Simulation summary

formula  symmetry  case  theory  remark  result
the Ir-rich antiphase boundary on (1 1 1) with displacement vector 1/2[1 -1 1] in CsCl-type IrAl  -  -  r²SCAN + Landauer transport  this method missed its lab check on pure metals' clean boundaries; may not be converged  RA product 4.80 fΩ m²; mean electron reflection probability 59.9 %; ballistic Landauer conductance per unit area 0.1250 ×10¹⁵ S/m²
interstitial H near the interface of SiO2 on the polar faces of 4H-SiC (model 3)  -  5.0 Å into the 4H-SiC from interface 1, the Si face, (0001), of 4H-SiC against SiO2, bonded to 1 C + 1 Si at charge +1, bonded to 4 Si at charge -1  HISS  one site in one model; a metastable level in HSE06; its depth differs with its charge; the same calculation in HSE06 missed its lab check  (0/-1) charge transition level above the VBM of 4H-SiC 1.44 eV
OH-terminated amorphous Ta2O5 (4.7 OH/nm²)  -  reaction O-H* + O-Hf(NMe2)3* → (O)2Hf(NMe2)2* + HNMe2 (later ligand exchange; following O-H* + Hf(NMe2)4 → O-Hf(NMe2)3* + HNMe2; the grafted Hf is bonded to one O and one OH of the surface), lateral cell area of 1.27 nm²  r²SCAN+rVV10  one patch of a glass that a learned potential made; the initial surface has a lower form  zero-point energy correction to the reaction energy to the separated products 0.03 eV
H interstitial in amorphous In-Ga-Zn-O (In:Ga:Zn = 2:1:3)  -  averaged over O sites with 2 In + 2 Zn neighbours  r2SCAN  a learned potential made the glass; not checked against measurements  ΔE_site relative to the average oxygen site (charge +1) -0.04 eV
MgO  Fm-3m  vacancy on O's site, neutral, 1e20 defects/cm³  r²SCAN + T-matrix and Boltzmann transport  this method missed its lab check; the change in the bonds probably reaches beyond the atoms calculated; a lower structure may have been missed; this charge state may not be the stable one  phonon thermal conductivity kph at 300 K for a Casimir length of 20 nm 18.5 W/(m·K); phonon thermal conductivity kph at 300 K for a Casimir length of 100 nm 30.4 W/(m·K); phonon thermal conductivity kph at 300 K for a Casimir length of 1000 nm 41.4 W/(m·K)
free pair of neutral carbon and potassium atoms  -  lowest electronic state found, interaction energy divided by the bare nuclear Coulomb repulsion  scalar-relativistic r²SCAN  not checked against measurements  Coulomb screening function at an internuclear distance of 0.35 Å 0.169; Coulomb screening function at an internuclear distance of 0.4 Å 0.139; Coulomb screening function at an internuclear distance of 0.45 Å 0.117; Coulomb screening function at an internuclear distance of 0.5 Å 0.0999; Coulomb screening function at an internuclear distance of 0.6 Å 0.0743; Coulomb screening function at an internuclear distance of 0.7 Å 0.0524
hydroxylated (-111) surface of monoclinic HfO2 with 2.3 terminal and 2.3 bridging OH groups per nm²  -  C atom (in C6H16HfN2; bonded to 3 H and N; C-N 1.45 Å) of the adsorbed product of the step O-H* + O-Hf(NEtMe)3* → (O)2Hf(NEtMe)2* + HNEtMe (earlier: Hf(NEtMe)4 binds at O-H and loses NEtMe as HNEtMe), surface concentration Γ = 0.76 nm⁻²  HSE06 ΔSCF on r²SCAN+rVV10 geometries  its lab check passed, but had no case like this; the product may have lower forms  C 1s core-electron binding energy (CEBE) from the adsorbate-free substrate's vacuum level on a scale anchored to one measured line 290.63 eV
gallium phosphide (GaP)  -  O at the P position, charge -1, atom: Ga with 1 O at 2.07 Å, 2 P at 2.47 Å and 1 Ga at 2.65 Å, 2.1 Å from the defect  HSE06 ΔSCF on r²SCAN geometries  such values missed their lab check, which had only other elements  ΔEB(Ga 2p) relative to the perfect crystal -0.43 eV